Simulation summary

EtCOOH adsorbed on dried amorphous SiO2, with strained, exposed Si and 1.4 free OH per nm², coverage 0.69 per nm², intact by HSE06-D3//r2SCAN+rVV10 (remark: the same calculation in r2SCAN+rVV10 missed its lab check; one small patch, and a learned potential made the glass; the surface is metastable, as it has a lower form; at best metastable, as a reacted form is lower in r2SCAN+rVV10) => adsorption energy (negative if bound) -1.60 eV
CH3NH2 adsorbed on Si-terminated MnP-type RhSi(011) (axes b < a < c) by rev-vdW-DF2 (remark: this method missed its lab check) => adsorption energy (negative if bound) -1.45 eV, formation energy (against CH4(g), NH3(g) and H2(g)) -0.41 eV
ZrCp(NMe2)3 adsorbed on amorphous Al2O3 with 7.2 OH per nm², coverage 0.45 per nm², intact by HSE06-D3//r2SCAN+rVV10 (remark: not checked against measurements; one small patch, and a learned potential made the glass; the surface is metastable, as it has a lower form; at best metastable, as a reacted form is lower in r2SCAN+rVV10; a bond of the surface opens) => adsorption energy (negative if bound) -1.61 eV
OH on the bare NiAl(110) surface, coverage 1.08 per nm², intact by RPBE (remark: the same calculation in r2SCAN+rVV10 missed its lab check) => adsorption energy (negative if bound) -3.25 eV
AlMe3 adsorbed on β-Si3N4(10-10) with 4.5 NH2 and 4.5 NH per nm², coverage 0.76 per nm², intact by ωB97M-V//r2SCAN+rVV10 (remark: not checked against measurements; counts from the monomer, though the vapour can be largely dimers) => adsorption energy (negative if bound) -1.63 eV
RuCp2 adsorbed on chlorinated rutile TiO2(110), with 2.6 terminal Cl and 2.6 bridging Cl per nm², coverage 0.87 per nm², intact by r2SCAN+rVV10 (remark: not checked against measurements; the gap nearly closes, so it's sensitive to the cell and method; depends on the slab's thickness) => adsorption energy (negative if bound) -0.94 eV
HfCl4 adsorbed on the clean m-WO3(001) surface, coverage 0.92 per nm², intact by RPBE-D3//r2SCAN+rVV10 (remark: not checked against measurements) => adsorption energy (negative if bound) -0.54 eV
SiH2I2 adsorbed on bare Ir(111), coverage 0.98 per nm², intact by r2SCAN+rVV10 (remark: this method missed its lab check; at best metastable, as a reacted form is lower in r2SCAN+rVV10) => adsorption energy (negative if bound) -1.33 eV
MoO2Cl2 adsorbed on bare hexagonal La2O3(0001), coverage 0.83 per nm², intact by HSE06-D3//r2SCAN+rVV10 (remark: not checked against measurements) => adsorption energy (negative if bound) -2.84 eV
Si2H6 adsorbed on the Ru(0001) surface with 2.5 preadsorbed acetylacetonate ligands per nm², 1.59 nm² cell, acac: acetylacetonate by RPBE//rev-vdW-DF2 (remark: the same calculation in rev-vdW-DF2 missed its lab check on clean surfaces; an adsorbate has partly split; an adsorbed state may be short-lived; it may split as it lands) => adsorption energy (negative if bound) -2.89 eV
adsorbed MoF6 on Mo(321) with preadsorbed H at 10.8 atoms/nm², 1.11 nm² cell by rev-vdW-DF2 (remark: this method missed its lab check on clean surfaces; an adsorbed state may be short-lived; a ligand has nearly left the adsorbed molecule) => adsorption energy (negative if bound) -2.52 eV
HexSH adsorbed on amorphous Si2N2O with 1.7 NH2, 3.4 OH and 3.4 NH per nm², coverage 0.85 per nm², intact by ωB97M-V//r2SCAN+rVV10 (remark: not checked against measurements; one small patch, and a learned potential made the glass; the surface is metastable, as it has a lower form) => adsorption energy (negative if bound) -0.82 eV
EtOH adsorbed on aminated monoclinic HfO2(001), with 3.8 bridging NH2 and 3.8 bridging OH per nm², coverage 0.95 per nm², intact by HSE06-D3//r2SCAN+rVV10 (remark: not checked against measurements; the surface is metastable, as it has a lower form) => adsorption energy (negative if bound) -1.03 eV
HfCp(NMe2)3 adsorbed on bare amorphous InGaZnO4, coverage 0.86 per nm², intact by rev-vdW-DF2//r2SCAN+rVV10 (remark: not checked against measurements; one small patch, and a learned potential made the glass) => adsorption energy (negative if bound) -2.95 eV
TiI4 on the silicon-terminated (021) surface of C49-phase TiSi2 (lattice parameters a < c < b) by rev-vdW-DF2 (remark: this method missed its lab check; the surface itself rearranges) => adsorption energy (negative if bound) -2.01 eV, formation energy (against Ti(s), HI(g) and H2(g)) -6.50 eV
SiH2I2 on a (2×1)-O overlayer at threefold hollows on W(110), θ_O = 1/2 ML, coverage 0.88 per nm², intact by rev-vdW-DF2 (remark: not checked against measurements; at best metastable, as a reacted form is lower in r2SCAN+rVV10) => adsorption energy (negative if bound) -0.70 eV
HNMe2 adsorbed on Si(111), with one CH3 on each top Si atom, coverage 0.87 per nm², intact by rev-vdW-DF2//r2SCAN+rVV10 (remark: not checked against measurements) => adsorption energy (negative if bound) -0.26 eV
surface species Al(C2H5)2(pentane-2,4-dionato) on aluminum/scandium-terminated Al3Sc(111), acac: acetylacetonate by r2SCAN+rVV10//rev-vdW-DF2 (remark: the same calculation in rev-vdW-DF2 missed its lab check) => adsorption energy (negative if bound) -1.57 eV, formation energy (against Al(s), CH4(g), H2O(g) and H2(g)) 5.57 eV
Cu(acac)2 adsorbed on Al-terminated θ-CuAl2(001) precovered with 15.9 Al per nm², 1.83 nm² cell, acac: acetylacetonate by RPBE//rev-vdW-DF2 (remark: the same calculation in rev-vdW-DF2 missed its lab check on clean surfaces; a bond is so stretched that an adsorbate may be little more than its pieces; an adsorbed state may be short-lived; it may split as it lands) => adsorption energy (negative if bound) -2.57 eV, change in adsorption energy from the clean surface (positive if weaker) -0.51 eV
adsorbed N2 on Ni/Si-terminated NiSi(111) by rev-vdW-DF2 (remark: this method missed its lab check) => adsorption energy (negative if bound) -0.29 eV, formation energy (against NH3(g) and H2(g)) 1.40 eV
SiCl4 on free-standing graphene, coverage 0.77 per nm², intact by r2SCAN+rVV10 (remark: not checked against measurements) => adsorption energy (negative if bound) -0.38 eV
HfCp2Me2 adsorbed on 4H-SiC(0001), with one OH on each top Si atom, coverage 1.02 per nm², intact by rev-vdW-DF2//r2SCAN+rVV10 (remark: not checked against measurements; an idealized termination) => adsorption energy (negative if bound) -0.53 eV
BuPO3H2 adsorbed on bare Cu2O(111), coverage 0.81 per nm², intact by rev-vdW-DF2//r2SCAN+rVV10 (remark: not checked against measurements) => adsorption energy (negative if bound) -2.19 eV
PH3 adsorbed on Si-terminated PtSi(011) (axes b < a < c) by RPBE//rev-vdW-DF2 (remark: the same calculation in rev-vdW-DF2 missed its lab check) => adsorption energy (negative if bound) -0.32 eV